Simulation summary

compound  space group  case  method  remark  result
GaAs  -  substitutional Ru impurity at the Ga site (Ru_Ga), spin magnetic moments of 0 and 1 μB in charge states +1 and 0, respectively  HISS  such values missed their lab check  emission linewidth at 0 K for electron capture by the +1 charge state 0.14 eV; emission FWHM at 0 K for hole capture in charge state 0 0.13 eV
zinc-blende SiGe  F-43m  interstitial C, an ordered alloy, net spin 0 μB at charge 0 and 1 μB at charge -1  hybrid DFT (HSE06)  such values missed their lab check  emission linewidth at 0 K for electron capture by the 0 charge state 0.03 eV; emission FWHM at 0 K for hole capture in charge state -1 0.13 eV
GaN  -  substitutional Re impurity at the Ga site (Re_Ga), spin magnetic moments of 1 and 0 μB in charge states +1 and 0, respectively  HISS  such values missed their lab check  emission FWHM at 0 K for hole capture in charge state 0 0.40 eV
alpha-Al₂O₃  R3̄c  substitutional Fe impurity at the Al site (Fe_Al), spin magnetic moments of 4 and 3 μB in charge states -1 and -2, respectively  HISS  such values missed their lab check  emission FWHM at 0 K for hole capture in charge state -2 0.70 eV
diamond cubic Si  Fd-3m  S on Si's site next to interstitial N, net spin 0 μB at charge +1 and 1 μB at charge 0  hybrid DFT (HSE06)  depends on the cell's size; such values missed their lab check  emission FWHM at 0 K for hole capture in charge state 0 0.07 eV
beta-Si₃N₄  -  substitutional P impurity at the Si site (P_Si), spin magnetic moments of 1 and 0 μB in charge states -2 and -3, respectively  DFT (r2SCAN)  it has rearranged away from the named sites; one charge is never the lowest (negative U); such values missed their lab check  emission FWHM at 0 K for hole capture in charge state -3 0.63 eV
monoclinic HfO₂  -  interstitial C (Cᵢ), total magnetization (μB): 0 for q = +4, 1 for q = +3, metastable minimum for q = +4  DD-r²SCAN  one charge is never the lowest (negative U); such values missed their lab check  emission linewidth at 0 K for electron capture by the +4 charge state 0.54 eV
monoclinic ZrO₂  -  substitutional Hg impurity at the Zr site (Hg_Zr), spin magnetic moments of 0 and 1 μB in charge states +2 and +1, respectively  DFT (r2SCAN)  such values missed their lab check  emission linewidth at 0 K for electron capture by the +2 charge state 0.51 eV
sinoite (Si₂N₂O)  -  Si monovacancy (V_Si), total magnetization (μB): 1 for q = -1, 0 for q = -2, metastable minimum for q = -1  DFT (r2SCAN)  one charge is never the lowest (negative U); such values missed their lab check  emission linewidth at 0 K for electron capture by the -1 charge state 0.69 eV; emission FWHM at 0 K for hole capture in charge state -2 0.45 eV
hexagonal La₂O₃  -  O monovacancy (V_O), 4-fold La-coordinated O site, mean distance 2.39 Å, total magnetic moment 1 μB for q = -1 and 2 μB for q = -2, metastable configuration for q = -1  hybrid DFT (HSE06)  one charge is never the lowest (negative U); the spin is unsure; the host also self-traps holes; such values missed their lab check  emission FWHM at 0 K for hole capture in charge state -2 0.38 eV
4H-SiC  -  substitutional Rh impurity at the Si site (Rh_Si), Si_h site, net magnetic moment 0 μB when the charge is +1 and 1 μB when it is 0  hybrid DFT (HSE06)  such values missed their lab check  emission linewidth at 0 K for electron capture by the +1 charge state 0.37 eV; emission FWHM at 0 K for hole capture in charge state 0 0.36 eV
ZnGaInO₄  P2/m  In monovacancy (V_In), ordered-cation cell, In site, coordination number 6 (O), d_avg = 2.19 Å, M = 2 μB (q = -1), M = 1 μB (q = -2)  HISS  one charge is never the lowest (negative U); such values missed their lab check  emission linewidth at 0 K for electron capture by the -1 charge state 0.53 eV
ordered Hf₀.₅Zr₀.₅O₂  Pc  substitutional W impurity at the Hf site (W_Hf), spin magnetic moments of 2 and 3 μB in charge states 0 and -1, respectively  DFT (r2SCAN)  the host also self-traps holes; such values missed their lab check  emission FWHM at 0 K for hole capture in charge state -1 0.46 eV
Ge  -  substitutional Co dopant (Co_Ge), spin magnetic moments of 2 and 3 μB in charge states -1 and -2, respectively  hybrid DFT (HSE06)  this level is far from its measurements; such values missed their lab check  emission linewidth at 0 K for electron capture by the -1 charge state 0.06 eV; emission FWHM at 0 K for hole capture in charge state -2 0.04 eV
α-quartz SiO₂  -  substitutional C impurity at the O site (C_O), spin magnetic moments of 0 and 1 μB in charge states +2 and +1, respectively  DD-r²SCAN  one charge is never the lowest (negative U); such values missed their lab check  emission linewidth at 0 K for electron capture by the +2 charge state 0.82 eV; emission FWHM at 0 K for hole capture in charge state +1 0.82 eV
AlN  -  N monovacancy (V_N), spin magnetic moments of 1 and 0 μB in charge states +2 and +1, respectively  hybrid DFT (HSE06)  such values missed their lab check  emission linewidth at 0 K for electron capture by the +2 charge state 0.55 eV
bixbyite In₂O₃  Ia3̄  interstitial O (Oᵢ), spin magnetic moments of 1 and 0 μB in charge states -1 and -2, respectively  DD-r²SCAN  one charge is never the lowest (negative U); the host also self-traps holes; such values missed their lab check  emission FWHM at 0 K for hole capture in charge state -2 0.43 eV
diamond (C)  -  Ge–vacancy pair (Ge_C–V_C), spin magnetic moments of 1 and 0 μB in charge states -1 and -2, respectively  hybrid DFT (HSE06)  such values missed their lab check  emission linewidth at 0 K for electron capture by the -1 charge state 0.18 eV; emission FWHM at 0 K for hole capture in charge state -2 0.17 eV
InP  -  substitutional Au impurity at the In site (Au_In), spin magnetic moments of 2 and 1 μB in charge states 0 and -1, respectively  DD-r²SCAN  the spin is unsure; such values missed their lab check  emission linewidth at 0 K for electron capture by the 0 charge state 0.11 eV; emission FWHM at 0 K for hole capture in charge state -1 0.11 eV
beta-Ga₂O₃  -  substitutional Cr impurity at the Ga site (Cr_Ga), 6-fold O-coordinated Ga site, mean distance 2.00 Å, total magnetic moment 1 μB for q = +2 and 2 μB for q = +1, metastable configuration for q = +2  hybrid DFT (HSE06)  may be a broken-symmetry spin state; such values missed their lab check  emission linewidth at 0 K for electron capture by the +2 charge state 0.68 eV